formula  space group  case  experimental value  theory  result
Li2Si4O9  C2, #5  -  -  r2SCAN  mean atomic volume 13.9 A^3/atom
Fe3Sr2As4  P2/c, #13  -  -  r2SCAN  density 5.46 g/cm3; E_coh 3.88 eV/atom; DOS at E_F 0.123 per eV per atom
Fe2P-type FeMnP  -  -  -  r2SCAN  density 6.83 g/cm3; ΔE vs. competing phases -75 meV atom⁻¹; E_coh 4.30 eV/atom; DOS at E_F 0.26 per eV per atom
Al2YEuO6  Pmc21, #26  -  -  r2SCAN  B_0 205 GPa
ZnSc2S4  Fd-3m  -  -  HSE06  ΔE_f -1.81 eV/atom
SnBa4S5  R-3m, #166  -  -  r2SCAN  net magnetization 0.00 μB per atom
CaBeC2O6  Ibam, #72  -  -  HSE06  mean atomic volume 10.5 A^3/atom
Cu2GdBr5  I4/m, #87  -  -  r2SCAN+rVV10  ΔE_f -1.17 eV/atom
Mg4NaAs3  R-3m, #166  -  -  r2SCAN+rVV10  net magnetization 0.00 μB per atom
PdNiAg2F6  R-3, #148  -  -  r2SCAN  maximum on-site magnetic moment 1.64 Bohr magnetons; μ_0M_s 0.00 T
Au4K2Rb3Cl  R-3m, #166  -  -  r2SCAN  ΔE_f -0.67 eV/atom
α-LiBO2  -  -  density 2.18 g/cm³  r2SCAN+rVV10  density 2.31 g/cm3; ΔE vs. competing phases 32 meV atom⁻¹; E_coh 5.98 eV/atom
BiGa3Ni2  R-3m, #166  -  -  r2SCAN  density 8.37 g/cm3; ΔE vs. competing phases 62 meV atom⁻¹; E_coh 3.64 eV/atom; DOS at E_F 0.31 per eV per atom
Li2TeI6  P-31m, #162  -  -  a fit to the RPA's screening (on r2SCAN's bands)  inverse screening radius 1.12 Å⁻¹
B2O3  C2, #5  -  B2O3 (amorphous): Young's modulus 17 GPa; B2O3 (amorphous, glass): shear modulus 6.55 GPa (298 K)  r2SCAN+rVV10  elastic shear modulus 47 GPa; Young's modulus of elasticity 109 GPa
Be3Mg2F10  Pmm2, #25  -  -  PBE  density 1.22 g/cm3; ΔE vs. competing phases 58 meV atom⁻¹; E_coh 5.02 eV/atom
AlOBr  Pmmn, #59  -  -  HSE06+D3  net magnetization 0.00 μB per atom
VKH3  Pm-3m, #221  -  -  PBE  density 2.62 g/cm3; ΔE vs. competing phases 162 meV atom⁻¹; E_coh 2.66 eV/atom
Mg2Lu5Li5O12  I-4m2, #119  -  -  r2SCANh  computed direct gap E_g^dir 5.52 eV; density 7.04 g/cm3; ΔE vs. competing phases 33 meV atom⁻¹
InPt2Lu2  P4/mbm, #127  -  -  r2SCAN  density 13.63 g/cm3; ΔE vs. competing phases 24 meV atom⁻¹; E_coh 5.66 eV/atom; DOS at E_F 0.52 per eV per atom
Mn3Ca4O7  C2/m, #12  -  -  r2SCAN+U  density 4.13 g/cm3; ΔE vs. competing phases 20 meV atom⁻¹
NiHfP  P-6m2, #187  -  -  r2SCAN  ΔE_f -1.16 eV/atom
U2ThO6  Immm, #71  -  -  r2SCAN  density 10.61 g/cm3; E_coh 7.60 eV/atom
Zn2NBr  I-42d, #122  -  -  HSE06  mean atomic volume 17.9 A^3/atom
LuGdEuO4  Cmc21, #36  -  -  r2SCAN  net magnetization 0.00 μB per atom
SrRbBr3  Pnma, #62  -  -  DD-r2SCANH with spin-orbit coupling  DD-r2SCANH minimum direct gap minus fundamental gap 0.00 eV
RbCoO2  Cmce  -  RbCoO2 (orthorhombic, Pbca): density 4.46 g/cm³ (powder, directly measured, not X-ray density)  r2SCAN+rVV10  density 4.39 g/cm3; ΔE vs. competing phases 13 meV atom⁻¹; E_coh 4.35 eV/atom
HfPdSi  Pnma  -  -  PBE  ΔE_f -0.95 eV/atom
MoFe2Li2O5  P1, #1  -  -  r2SCAN+U  maximum on-site magnetic moment 3.93 Bohr magnetons; μ_0M_s 0.00 T; ferromagnetic stabilization energy relative to the lowest competing magnetic order -54 meV per magnetic atom
ScTlCs2F6  I4/m, #87  -  -  r2SCAN  ΔE_f -3.34 eV/atom
CrLiF6  R-3, #148  -  -  r2SCAN+U  density 3.10 g/cm3; ΔE vs. competing phases -21 meV atom⁻¹
LaMnO3  Pnma  double counting: following, kelvin: 600  -  PBEsol+DMFT at 600 K  spectral weight on magnetic ions normalised to the total at the poorer edge of the DMFT energy gap, assigned 0 if there is no gap or a broad band sets it 0.0 %